ordered Sc₀.₆Al₀.₄N [C2/m, #12] by r2SCAN => mean electron mass 0.36 m_e
PtSrO₃ [Cmcm, #63] by r2SCAN => mean electron mass 1.31 m_e